Simulation summary

Formula & Space group & Method & Remark & Formation energy from the elements [eV per atom] & observed \\
\hline
Ag1 Cu3 F12 Ni2 & Cmmm & PBE+U & - & -1.9 & - \\
ordered Ga$_{0.75}$Al$_{0.25}$P$_{0.5}$As$_{0.5}$ & Amm2 & PBEsol+D3 & - & -0.4 & - \\
Cr1 N2 Nb1 & P3m1 & MACE-MPA-0 (machine-learned potential) & - & -0.6 & - \\
Co3 Cu2 Ru1 & Pmmm & MACE-MPA-0 (machine-learned potential) & - & 0.2 & - \\
Ba2 O6 Ru1 Ti1 & C2/m & PBE & - & -2.3 & - \\
Hf3ZrS6Se2 & Pm & LDA & - & -1.8 & - \\
MgGeN2 & P3m1 & LDA & - & -0.6 & - \\
PdCo2MnNi4 & P-4m2 & r2SCAN & doubtful: it includes the strain energy of another functional's geometry & 0.0 & - \\
Se6 Sn2 Ti1 & P$\bar{3}$m1 & PBE & doubtful: it includes the strain energy of another functional's geometry & -0.5 & - \\
gamma′-Ni$_{3}$Al & - & PBE & doubtful: it includes the strain energy of another functional's geometry & -0.4 & formation enthalpy -37.5 kcal/mol (L1_2) \\
GaAl3PSbAs2 & Amm2 & PET-OMat-S (machine-learned potential) & - & -0.4 & - \\
Dy1 Ga2 Ni3 & P$\bar{6}$2m & PBE & - & -0.6 & - \\
Co3Cu & P-6m2 & SevenNet-0 (machine-learned potential) & - & 0.1 & - \\
Zr2MoN3 & Immm & LDA & - & -1.6 & - \\
N4 Nb1 Ti2 V1 & C2/m & PBEsol & - & -1.6 & - \\
Al1 Ga1 In1 N3 & P3m1 & PBEsol & - & -0.6 & - \\